DFT results

SiO2 (C2), -0.8% biaxial strain in the (010) plane | DFT-PBEsol | strain energy 0.520 meV atom⁻¹ | mean in-plane normal stress in the tension-positive convention -0.660 GPa
Sc3C2 (R-3c) | PET-OMat-S (machine-learned potential) | K_0 121 GPa
BeMgCd2Te4 (P-42m), under biaxial strain of +1.6% in the (001) plane | DFT-PBEsol | average volume per atom 30.8 Å3/atom
Ti4Zn3Hg (I4/mmm) | MACE-MPA-0 (machine-learned potential) | shear modulus (VRH average) 51.93 GPa | Young's modulus (Voigt–Reuss–Hill average) 135.7 GPa | c11 161.0 GPa | c12 83.35 GPa | c13 103.5 GPa | c33 152.8 GPa